{"compound": "LaSc3As4Se4", "space_group": "Pm", "method": "HSE06 hybrid DFT", "mean distance between the selenium site and the 7 closest atoms [Å]": 2.991}